At the r²SCAN on r²SCAN+rVV10 geometries level, intact adsorbed EtCOOH on hydroxylated anatase TiO<sub>2</sub> (001) facet with 4.7 singly coordinated OH groups per nm² (coverage = 0.78/nm2) (remark: the real surface's full reconstruction is left out) shows a shift of the vacuum level by the adsorbate (relative to the adsorbate-free surface) of -0.59 eV. At the r²SCAN on r²SCAN+rVV10 geometries level, reacted N2O (split into N2 (with no bond to the surface) and O (on Si)) on H/Si(110) (1 ML, one H on each top Si) (coverage = 0.80/nm2) (remark: other products may be lower) shows a shift of the vacuum level by the adsorbate (relative to the adsorbate-free surface) of 0.10 eV. According to r²SCAN on r²SCAN+rVV10 geometries, the adsorbed product of the step O-H* + O-Ga(OH)2* → (O)2Ga(OH)* + H2O (earlier: GaMe3 binds at O-H and loses Me as CH4, then H2O replaces the grafted group's Me with OH, releasing CH4 (twice)) on hydroxylated m-HfO<sub>2</sub>(-111) with terminal and bridging OH coverages of 2.3 and 2.3 nm⁻² (coverage = 0.76/nm2) (remark: the product may have lower forms) has a shift of the vacuum level by the adsorbate (relative to the adsorbate-free surface) of -0.03 eV.